At the r²SCAN level, molybdenum-site rhenium (ReMo) in Zr$_6$MoAg (#12) (1 in 4) shows a substitution energy of -0.65 eV.
According to LDA, a neutral Sr vacancy in SrCaMgPAs (Cmc21) (60-atom cell, from the pure elements) (remark: doubtful: it includes the strain energy of another functional's geometry) has a defect formation energy of 5.16 eV.